r2SCAN+rVV10 predicts that initially bare Si(111), with adatoms and rest atoms (2×2), after adsorbing 7.8 HBr per nm² (1.53 nm² cell) (remark: a rebuilt layer, which a real surface needn't reach; from a provisional projection) has a ⟨ICOHP⟩ of intact Si–Si back bonds, before modification, surface Si sites taking up 1 added H of -5.19 eV and a mean ICOHP of remaining silicon–silicon back bonds after the modification at surface Si attached to 1 added H of -5.56 eV.